Simulation summary

Formula & Symmetry & System & Method & Result \\
\hline
Ba₂HI₂F & P4̄m2, tetragonal & - & r2SCAN+rVV10 & phonon contribution to the Helmholtz free energy (T = 50 K) 39 meV atom⁻¹; phonon contribution to the Helmholtz free energy (T = 100 K) 33 meV atom⁻¹; phonon contribution to the Helmholtz free energy (T = 200 K) 8 meV atom⁻¹; phonon contribution to the Helmholtz free energy (T = 298 K) -27 meV atom⁻¹; phonon contribution to the Helmholtz free energy (T = 600 K) -174 meV atom⁻¹; phonon contribution to the Helmholtz free energy (T = 1000 K) -426 meV atom⁻¹ \\
Ag3PS4 & P-43n & electrons & HSE06 + SOC & Seebeck coefficient α for a doping density of 1e+18/cm³ at 600 K -399 uV/K; Seebeck coefficient α for a doping density of 1e+19/cm³ at 600 K -210 uV/K; Seebeck coefficient α for a doping density of 1e+20/cm³ at 600 K -71 uV/K \\
Ba₂AlRuO₆ & Fm3̄m, cubic & T/K = 600 & DFT-r2SCAN & median mean free path of heat-carrying phonons 20 nm; median velocity of the phonons responsible for heat conduction 3.6 km/s; κ-weighted median phonon relaxation time 4.2 ps \\
Cs₂PdAs₂ & Cmcm, orthorhombic & T/K = 300 & r2SCAN+rVV10 & lattice thermal conductivity 0.70 W/(m K); lattice thermal conductivity κl in the absence of isotopic disorder 0.71 W/(m K); lattice thermal conductivity at a grain size of 100 nm 0.60 W/(m K); lattice component of thermal diffusivity 0.58 mm²/s; CV per unit volume 1.21 MJ/(m³ K); anharmonic linewidth/frequency (heat-capacity-weighted, %) 3.1 \\